First-principles data

When IrLaH6 (space group R-3m, rhombohedral) (-2.4% (11-20) biaxial strain) is calculated with DFT-PBEsol, the εs is 25.2.
We ran DFT-PBEsol on NaK3Rb2O2Te (space group Pmm2, orthorhombic) (remark: doubtful) and found that its εs is 7.7.